Computed values

r2SCAN meta-GGA predicts that CaLaMg2Ni in P4/mmm has an intraband plasma frequency of 3.42 eV, a √⟨v_F²⟩ of 4.99 ×10⁵ m/s, a ρλ of 21.8 ×10⁻¹⁶ Ω m², a minimum plasma energy ħω_p of 2.90 eV, a largest intraband plasma frequency of 4.27 eV and a resistivity × MFP along the best axis of 14.2 ×10⁻¹⁶ Ω m².
r2SCAN meta-GGA predicts that monoclinic Sc5TiAs6 in C2/m, #12 has an intraband plasma frequency of 3.13 eV, a √⟨v_F²⟩ of 5.54 ×10⁵ m/s, a ρλ of 28.5 ×10⁻¹⁶ Ω m², a minimum plasma energy ħω_p of 3.00 eV, a largest intraband plasma frequency of 3.25 eV and a resistivity × MFP along the best axis of 26.2 ×10⁻¹⁶ Ω m².
r2SCAN meta-GGA predicts that tetragonal MgGa6 in P4/nbm, #125 has an intraband plasma frequency of 5.56 eV, a √⟨v_F²⟩ of 8.55 ×10⁵ m/s, a ρλ of 14.3 ×10⁻¹⁶ Ω m², a minimum plasma energy ħω_p of 4.76 eV, a largest intraband plasma frequency of 5.92 eV and a resistivity × MFP along the best axis of 13.2 ×10⁻¹⁶ Ω m².
r2SCAN meta-GGA predicts that tetragonal YRh2PtB in P4/mmm, #123 has an intraband plasma frequency of 1.68 eV, a √⟨v_F²⟩ of 6.48 ×10⁵ m/s, a ρλ of 118 ×10⁻¹⁶ Ω m², a minimum plasma energy ħω_p of 1.27 eV, a largest intraband plasma frequency of 1.85 eV and a resistivity × MFP along the best axis of 99.2 ×10⁻¹⁶ Ω m².
r2SCAN meta-GGA predicts that monoclinic Ti8In2Sb in C2/m, #12 has an intraband plasma frequency of 1.35 eV, a √⟨v_F²⟩ of 1.64 ×10⁵ m/s, a ρλ of 48.0 ×10⁻¹⁶ Ω m², a minimum plasma energy ħω_p of 0.95 eV, a largest intraband plasma frequency of 1.75 eV and a resistivity × MFP along the best axis of 30.0 ×10⁻¹⁶ Ω m².
r2SCAN meta-GGA gives BaMnCoAs2 in I-4m2 an intraband plasma frequency of 0.88 eV, a √⟨v_F²⟩ of 2.17 ×10⁵ m/s, a ρλ of 156 ×10⁻¹⁶ Ω m², a minimum plasma energy ħω_p of 0.83 eV, a largest intraband plasma frequency of 0.98 eV and a resistivity × MFP along the best axis of 148 ×10⁻¹⁶ Ω m².
r2SCAN meta-GGA predicts that orthorhombic NbRu in Pmma, #51 has an intraband plasma frequency of 3.01 eV, a √⟨v_F²⟩ of 3.89 ×10⁵ m/s, a ρλ of 23.0 ×10⁻¹⁶ Ω m², a minimum plasma energy ħω_p of 1.96 eV, a largest intraband plasma frequency of 3.63 eV and a resistivity × MFP along the best axis of 16.4 ×10⁻¹⁶ Ω m².
r2SCAN meta-GGA gives monoclinic ScHfTa2C4 in P2/m, #10 an intraband plasma frequency of 5.45 eV, a √⟨v_F²⟩ of 8.38 ×10⁵ m/s, a ρλ of 14.1 ×10⁻¹⁶ Ω m², a minimum plasma energy ħω_p of 5.40 eV, a largest intraband plasma frequency of 5.50 eV and a resistivity × MFP along the best axis of 13.8 ×10⁻¹⁶ Ω m².
r2SCAN meta-GGA predicts that monoclinic La2Mo2C3 in C2/m, #12 has an intraband plasma frequency of 2.74 eV, a √⟨v_F²⟩ of 3.96 ×10⁵ m/s, a ρλ of 27.6 ×10⁻¹⁶ Ω m², a minimum plasma energy ħω_p of 2.11 eV, a largest intraband plasma frequency of 3.22 eV and a resistivity × MFP along the best axis of 22.0 ×10⁻¹⁶ Ω m².
r2SCAN meta-GGA gives tetragonal LaFeCoGe2 in I-4m2, #119 an intraband plasma frequency of 1.54 eV, a √⟨v_F²⟩ of 1.81 ×10⁵ m/s, a ρλ of 42.8 ×10⁻¹⁶ Ω m², a minimum plasma energy ħω_p of 1.26 eV, a largest intraband plasma frequency of 1.99 eV and a resistivity × MFP along the best axis of 29.4 ×10⁻¹⁶ Ω m².
r2SCAN meta-GGA predicts that Ni2Cu2Ga in C2/m has an intraband plasma frequency of 6.47 eV, a √⟨v_F²⟩ of 5.90 ×10⁵ m/s, a ρλ of 7.21 ×10⁻¹⁶ Ω m², a minimum plasma energy ħω_p of 6.29 eV, a largest intraband plasma frequency of 6.62 eV and a resistivity × MFP along the best axis of 6.90 ×10⁻¹⁶ Ω m².
r2SCAN meta-GGA predicts that hexagonal YAgIn in P63/mmc, #194 has an intraband plasma frequency of 5.12 eV, a √⟨v_F²⟩ of 6.60 ×10⁵ m/s, a ρλ of 12.9 ×10⁻¹⁶ Ω m², a minimum plasma energy ħω_p of 4.26 eV, a largest intraband plasma frequency of 6.51 eV and a resistivity × MFP along the best axis of 8.14 ×10⁻¹⁶ Ω m².
r2SCAN meta-GGA predicts that tetragonal Pt2Au in I4/mmm, #139 has an intraband plasma frequency of 6.16 eV, a √⟨v_F²⟩ of 4.33 ×10⁵ m/s, a ρλ of 6.79 ×10⁻¹⁶ Ω m², a minimum plasma energy ħω_p of 5.36 eV, a largest intraband plasma frequency of 6.52 eV and a resistivity × MFP along the best axis of 6.28 ×10⁻¹⁶ Ω m².
r2SCAN meta-GGA gives monoclinic La4CoPd in C2/c, #15 an intraband plasma frequency of 2.61 eV, a √⟨v_F²⟩ of 2.68 ×10⁵ m/s, a ρλ of 20.8 ×10⁻¹⁶ Ω m², a minimum plasma energy ħω_p of 2.42 eV, a largest intraband plasma frequency of 2.94 eV and a resistivity × MFP along the best axis of 16.4 ×10⁻¹⁶ Ω m².
r2SCAN meta-GGA gives monoclinic Ba2Sn3Ge2 in C2/m, #12 an intraband plasma frequency of 2.95 eV, a √⟨v_F²⟩ of 5.96 ×10⁵ m/s, a ρλ of 35.8 ×10⁻¹⁶ Ω m², a minimum plasma energy ħω_p of 1.54 eV, a largest intraband plasma frequency of 3.68 eV and a resistivity × MFP along the best axis of 23.5 ×10⁻¹⁶ Ω m².
r2SCAN meta-GGA predicts that tetragonal La2Ni4IrGe3 in P-4m2, #115 has an intraband plasma frequency of 3.67 eV, a √⟨v_F²⟩ of 3.26 ×10⁵ m/s, a ρλ of 13.1 ×10⁻¹⁶ Ω m², a minimum plasma energy ħω_p of 1.96 eV, a largest intraband plasma frequency of 4.27 eV and a resistivity × MFP along the best axis of 9.78 ×10⁻¹⁶ Ω m².
r2SCAN meta-GGA predicts that monoclinic Sc4Pt2In5 in P2/m, #10 has an intraband plasma frequency of 4.13 eV, a √⟨v_F²⟩ of 5.19 ×10⁵ m/s, a ρλ of 16.6 ×10⁻¹⁶ Ω m², a minimum plasma energy ħω_p of 2.62 eV, a largest intraband plasma frequency of 5.66 eV and a resistivity × MFP along the best axis of 9.20 ×10⁻¹⁶ Ω m².
r2SCAN meta-GGA gives CrNiAl2 in P4/mmm an intraband plasma frequency of 3.26 eV, a √⟨v_F²⟩ of 3.48 ×10⁵ m/s, a ρλ of 18.7 ×10⁻¹⁶ Ω m², a minimum plasma energy ħω_p of 3.04 eV, a largest intraband plasma frequency of 3.36 eV and a resistivity × MFP along the best axis of 18.5 ×10⁻¹⁶ Ω m².
r2SCAN meta-GGA predicts that orthorhombic BaNiIn4 in Cmcm, #63 has an intraband plasma frequency of 4.52 eV, a √⟨v_F²⟩ of 7.30 ×10⁵ m/s, a ρλ of 18.5 ×10⁻¹⁶ Ω m², a minimum plasma energy ħω_p of 3.46 eV, a largest intraband plasma frequency of 5.66 eV and a resistivity × MFP along the best axis of 12.0 ×10⁻¹⁶ Ω m².
r2SCAN meta-GGA predicts that CaIr4Ge6 in I-42m has an intraband plasma frequency of 3.07 eV, a √⟨v_F²⟩ of 6.54 ×10⁵ m/s, a ρλ of 35.7 ×10⁻¹⁶ Ω m², a minimum plasma energy ħω_p of 1.30 eV, a largest intraband plasma frequency of 3.65 eV and a resistivity × MFP along the best axis of 25.5 ×10⁻¹⁶ Ω m².
r2SCAN meta-GGA gives Sc6Ni16Al7 in Fm-3m an intraband plasma frequency of 3.14 eV, a √⟨v_F²⟩ of 2.62 ×10⁵ m/s and a ρλ of 14.3 ×10⁻¹⁶ Ω m².
r2SCAN meta-GGA gives tetragonal Ca2MgAu4Si3 in P-4m2, #115 an intraband plasma frequency of 5.18 eV, a √⟨v_F²⟩ of 7.17 ×10⁵ m/s, a ρλ of 14.1 ×10⁻¹⁶ Ω m², a minimum plasma energy ħω_p of 5.03 eV, a largest intraband plasma frequency of 5.46 eV and a resistivity × MFP along the best axis of 14.0 ×10⁻¹⁶ Ω m².
r2SCAN meta-GGA predicts that orthorhombic MgZn10In in Pmmm, #47 has an intraband plasma frequency of 7.24 eV, a √⟨v_F²⟩ of 10.7 ×10⁵ m/s, a ρλ of 10.7 ×10⁻¹⁶ Ω m², a minimum plasma energy ħω_p of 6.94 eV, a largest intraband plasma frequency of 7.49 eV and a resistivity × MFP along the best axis of 10.3 ×10⁻¹⁶ Ω m².
r2SCAN meta-GGA predicts that orthorhombic CaPtInSn in Amm2, #38 has an intraband plasma frequency of 4.18 eV, a √⟨v_F²⟩ of 7.09 ×10⁵ m/s, a ρλ of 21.5 ×10⁻¹⁶ Ω m², a minimum plasma energy ħω_p of 3.70 eV, a largest intraband plasma frequency of 4.82 eV and a resistivity × MFP along the best axis of 16.1 ×10⁻¹⁶ Ω m².
r2SCAN meta-GGA predicts that orthorhombic Dy2Al3Ge4 in Cmce, #64 has an intraband plasma frequency of 3.61 eV, a √⟨v_F²⟩ of 6.54 ×10⁵ m/s, a ρλ of 28.0 ×10⁻¹⁶ Ω m², a minimum plasma energy ħω_p of 1.82 eV, a largest intraband plasma frequency of 5.13 eV and a resistivity × MFP along the best axis of 17.2 ×10⁻¹⁶ Ω m².
r2SCAN+rVV10 gives BaBi4O6Br2 in I4/mmm an intraband plasma frequency of 1.00 eV, a √⟨v_F²⟩ of 2.58 ×10⁵ m/s, a ρλ of 176 ×10⁻¹⁶ Ω m², a minimum plasma energy ħω_p of 0.11 eV, a largest intraband plasma frequency of 1.22 eV and a resistivity × MFP along the best axis of 118 ×10⁻¹⁶ Ω m².
r2SCAN meta-GGA gives B2 NiAl in Pm-3m an intraband plasma frequency of 7.34 eV, a √⟨v_F²⟩ of 7.83 ×10⁵ m/s and a ρλ of 7.27 ×10⁻¹⁶ Ω m².
r2SCAN meta-GGA gives tetragonal Ca5MgGa2 in I4/mcm, #140 an intraband plasma frequency of 2.66 eV, a √⟨v_F²⟩ of 2.91 ×10⁵ m/s, a ρλ of 22.1 ×10⁻¹⁶ Ω m², a minimum plasma energy ħω_p of 2.56 eV, a largest intraband plasma frequency of 2.85 eV and a resistivity × MFP along the best axis of 20.4 ×10⁻¹⁶ Ω m².
r2SCAN meta-GGA predicts that tetragonal Ir5Sn7 in I4mm, #107 has an intraband plasma frequency of 2.68 eV, a √⟨v_F²⟩ of 3.94 ×10⁵ m/s, a ρλ of 29.2 ×10⁻¹⁶ Ω m², a minimum plasma energy ħω_p of 2.21 eV, a largest intraband plasma frequency of 2.88 eV and a resistivity × MFP along the best axis of 25.9 ×10⁻¹⁶ Ω m².
r2SCAN meta-GGA predicts that orthorhombic NaBaPt2Pb4 in Amm2, #38 has an intraband plasma frequency of 3.67 eV, a √⟨v_F²⟩ of 6.56 ×10⁵ m/s, a ρλ of 24.9 ×10⁻¹⁶ Ω m², a minimum plasma energy ħω_p of 3.46 eV, a largest intraband plasma frequency of 3.87 eV and a resistivity × MFP along the best axis of 22.0 ×10⁻¹⁶ Ω m².
r2SCAN meta-GGA gives Ba4PdIn in P21/m an intraband plasma frequency of 1.87 eV, a √⟨v_F²⟩ of 2.43 ×10⁵ m/s, a ρλ of 36.8 ×10⁻¹⁶ Ω m², a minimum plasma energy ħω_p of 1.67 eV, a largest intraband plasma frequency of 2.07 eV and a resistivity × MFP along the best axis of 29.7 ×10⁻¹⁶ Ω m².
r2SCAN meta-GGA predicts that LaMgAgGe2 in I-4m2 has an intraband plasma frequency of 3.71 eV, a √⟨v_F²⟩ of 4.16 ×10⁵ m/s, a ρλ of 16.8 ×10⁻¹⁶ Ω m², a minimum plasma energy ħω_p of 3.24 eV, a largest intraband plasma frequency of 4.52 eV and a resistivity × MFP along the best axis of 10.5 ×10⁻¹⁶ Ω m².